Computed values

DFT (PBE) predicts that GeSi5(11-20) in P3m1 (3.9 Å thick hydrogen-passivated film) has a nucleus-to-nucleus film thickness excluding hydrogen atoms of 1.960 Å and a smallest separation between two non-hydrogen atoms of 2.351 Å. DFT (PBE) predicts that Si2CGe(100) in Pmn21 (film thickness 8.4 Å) has an IP of 4.87 eV. DFT (r2SCAN) gives a (110) film of silicon(IV) oxide (~12 Å thick, outermost O replaced by Se) an electron affinity of 3.75 eV. DFT (LDA) gives Li5Cl3Br2 in R-3m a lowest ω_opt(Γ) (< 0 if imaginary) of 51.74 cm^-1. PBE+D3(BJ) gives a sheet of BiSbTe3 in P2/m (1 ML) a mean nearest-neighbor separation of 3.036 Å, a geometric thickness (center to center of the outermost atoms) of 7.530 Å, a cell length a of 4.291 Å and a lattice constant b of 7.454 Å. DFT (LDA) gives a neutral interstitial nitrogen atom in Al6TaTi in Cmmm (32 atoms per supercell) a density of states within about 0.4 eV of the Fermi energy of 0.312 states/eV per atom. DFT (PBEsol) predicts that RhLaSi3(100) in I4mm (film thickness 4.3 Å) has a density of states within about 0.2 eV of the Fermi energy of 0.682 states/eV per atom. DFT (LDA) gives a sheet of Sn2AsBr in Pmn21 (2 monolayers) an electron affinity of 4.75 eV.